Task: estimate the r2SCAN+rVV10 result for C6H12O14P2Zn (space group P-1).
Answer: Zn 3d orbital occupancy per atom 10, zinc 3d band centre (filled states only, valence band top at zero) -3.64 eV, H 1s orbital occupancy per atom 0.5, hydrogen 1s band centre (filled states only, valence band top at zero) -6.72 eV, C 2p orbital occupancy per atom 2.5 and carbon 2p band centre (filled states only, valence band top at zero) -4.76 eV

Q: What does r2SCAN+U give for Li2FeBr4 (space group Cmmm)?
A: The Néel point is 11 K, the mean-field ordering temperature is 17 K, the Curie–Weiss temperature is 2.7 K, the magnon band width is 4.0 meV, the maximum magnon propagation speed is 0.75 km/s and the min. magnon speed is 0.47 km/s.